{"formula": "InGaZnO4 (amorphous)", "case": "O vacancy (charge +1; the missing O was bonded to 3 In and 1 Ga; nearest metals In at 2.1 Å, In at 2.2 Å, In at 2.3 Å, Ga at 2.3 Å and Ga at 3.3 Å)", "xc": "HSE06 on r²SCAN geometries", "remark": "not checked against measurements; a learned potential made the glass; it may ionize in a larger cell; this form is never the stable one in HSE06", "rms EPR linewidth ΔB_rms (whole pattern, In, Ga and H hyperfine structure) [mT]": 220.0, "standard deviation σ of the entire In, Ga and H hyperfine pattern in ESR after removing the nucleus with the largest contribution [mT]": 96.5, "participation ratio P of the spin distribution (~170-atom cell, whole cell = 1)": 0.072}
{"formula": "amorphous oxide of In and Ga in the atomic ratio 1:1", "case": "O vacancy (charge +1; the missing O was bonded to 1 In and 2 Ga; nearest metals Ga at 1.9 Å, Ga at 2.0 Å, In at 2.5 Å, In at 2.9 Å and Ga at 3.2 Å)", "xc": "LAK on r²SCAN geometries", "remark": "not checked against measurements; a learned potential made the glass; it may ionize in a larger cell; this form is never the stable one in HSE06", "rms EPR linewidth ΔB_rms (whole pattern, In, Ga and H hyperfine structure) [mT]": 58.8, "standard deviation σ of the entire In, Ga and H hyperfine pattern in ESR after removing the nucleus with the largest contribution [mT]": 22.4, "participation ratio P of the spin distribution (~180-atom cell, whole cell = 1)": 0.048}
{"formula": "amorphous oxide of Ga and Zn in the atomic ratio 1:1", "case": "O vacancy (charge +1; the missing O was bonded to 2 Ga and 1 Zn; nearest metals Ga at 1.8 Å, Zn at 2.2 Å, Ga at 2.9 Å, Zn at 2.9 Å and Ga at 3.2 Å)", "xc": "LAK on r²SCAN geometries", "remark": "not checked against measurements; a learned potential made the glass; this form is never the stable one in HSE06", "rms EPR linewidth ΔB_rms (whole pattern, In, Ga and H hyperfine structure) [mT]": 109.9, "standard deviation σ of the entire In, Ga and H hyperfine pattern in ESR after removing the nucleus with the largest contribution [mT]": 2.0, "participation ratio P of the spin distribution (~160-atom cell, whole cell = 1)": 0.030}
{"formula": "amorphous oxide with a metal composition of In:Ga:Zn = 3:2:1", "case": "O vacancy (charge +1; the missing O was bonded to 1 In and 2 Ga; nearest metals In at 2.1 Å, Ga at 2.2 Å, Ga at 2.4 Å, Ga at 3.2 Å and In at 3.8 Å)", "xc": "DFT (r2SCAN)", "remark": "not checked against measurements; a learned potential made the glass; this form is never the stable one in HSE06", "rms EPR linewidth ΔB_rms (whole pattern, In, Ga and H hyperfine structure) [mT]": 126.4, "standard deviation σ of the entire In, Ga and H hyperfine pattern in ESR after removing the nucleus with the largest contribution [mT]": 15.2, "participation ratio P of the spin distribution (~170-atom cell, whole cell = 1)": 0.023}
{"formula": "amorphous Ga-Zn oxide (Ga:Zn = 5:1)", "case": "interstitial H (charge 0; as H on metal; nearest metals Zn at 1.9 Å, Ga at 1.9 Å, Ga at 2.2 Å, Ga at 2.9 Å and Zn at 2.9 Å)", "xc": "DFT (r2SCAN)", "remark": "not checked against measurements; a learned potential made the glass; this form is never the stable one in HSE06", "rms EPR linewidth ΔB_rms (whole pattern, In, Ga and H hyperfine structure) [mT]": 19.6, "standard deviation σ of the entire In, Ga and H hyperfine pattern in ESR after removing the nucleus with the largest contribution [mT]": 4.3, "participation ratio P of the spin distribution (~170-atom cell, whole cell = 1)": 0.031}
{"formula": "amorphous In-Ga oxide (In:Ga = 1:5)", "case": "O vacancy holding one H (charge 0; as H on metal; the missing O was bonded to 3 Ga; nearest metals Ga at 1.7 Å, Ga at 1.8 Å, Ga at 2.2 Å, Ga at 3.4 Å and Ga at 3.5 Å)", "xc": "HSE06 on r²SCAN geometries", "remark": "not checked against measurements; a learned potential made the glass; it may ionize in a larger cell; this form is never the stable one in HSE06", "rms EPR linewidth ΔB_rms (whole pattern, In, Ga and H hyperfine structure) [mT]": 379.2, "standard deviation σ of the entire In, Ga and H hyperfine pattern in ESR after removing the nucleus with the largest contribution [mT]": 32.9, "participation ratio P of the spin distribution (~180-atom cell, whole cell = 1)": 0.039}
{"formula": "amorphous oxide of In and Zn in the atomic ratio 1:3", "case": "O vacancy holding two H (charge +1; with a neutral H atom or a hole on O)", "xc": "LAK on r²SCAN geometries", "remark": "not checked against measurements; a learned potential made the glass; such forms are almost never the stable ones; some sites aren't minima in HSE06; some sites ionize in HSE06", "standard deviation of the full EPR spectrum due to In, Ga and H hyperfine coupling, averaged over 4 sites [mT]": 10.5, "rms width of the whole ESR spectrum from In, Ga and H hyperfine splittings (smallest of 4 sites) [mT]": 7.7, "SD of the complete ESR hyperfine pattern from In, Ga and H (maximum of 4 sites) [mT]": 12.9, "site-to-site variability (1σ) of the overall EPR envelope width, taken as a standard deviation, from In, Ga and H hyperfine structure (4 sites) [mT]": 2.4}
{"formula": "amorphous oxide with a metal composition of In:Ga:Zn = 2:3:1", "case": "interstitial H (charge 0; as H on metal; nearest metals Zn at 1.8 Å, Ga at 2.2 Å, In at 2.5 Å, Ga at 3.2 Å and Ga at 3.4 Å)", "xc": "HSE06 on r²SCAN geometries", "remark": "not checked against measurements; a learned potential made the glass; the structure isn't a minimum in HSE06; this form is never the stable one in HSE06", "rms EPR linewidth ΔB_rms (whole pattern, In, Ga and H hyperfine structure) [mT]": 20.4, "standard deviation σ of the entire In, Ga and H hyperfine pattern in ESR after removing the nucleus with the largest contribution [mT]": 14.7, "participation ratio P of the spin distribution (~170-atom cell, whole cell = 1)": 0.023}